At the r2SCAN+rVV10 with independent particles and HSE06's gap level, MoTaLiO₆ (No. 18) (gap: HSE06, wavelength: 589, thickness: 500) shows an IPA optical dielectric constant of 4.66. According to r2SCAN with independent particles and HSE06's gap, VTaCu₆S₈ (No. 216) (gap: HSE06, wavelength: 589, thickness: 500) has an IPA optical dielectric constant of 6.56. At the r2SCAN with independent particles and LAK's gap level, LiCaP (P4/nmm) (gap: own, wavelength: 589, thickness: 500) shows an IPA optical dielectric constant of 7.32. According to r2SCAN+rVV10 with independent particles and HSE06's gap, Y₃Ca₂K₃Se₈ (No. 6) (gap: HSE06, wavelength: 589, thickness: 500) has an IPA optical dielectric constant of 5.15. At the r2SCAN+rVV10 with independent particles and HSE06's gap level, As₂O₃ (arsenic trioxide) (No. 43) (gap: HSE06, wavelength: 589, thickness: 500) shows an IPA optical dielectric constant of 3.75. According to r2SCAN+rVV10 with independent particles and HSE06's gap, MgLu₂Se₄ (No. 227) (gap: HSE06, wavelength: 589, thickness: 500) has an IPA optical dielectric constant of 5.82. According to r2SCAN+U with independent particles and HSE06's gap, MnTiB₂O₆ (No. 148) (gap: HSE06, wavelength: 589, thickness: 500) has an IPA optical dielectric constant of 4.08. At the r2SCAN+D4 with independent particles and HSE06's gap level, Lu₃TeS₂Br₃ (No. 11) (gap: HSE06, wavelength: 589, thickness: 500) shows an IPA optical dielectric constant of 4.95.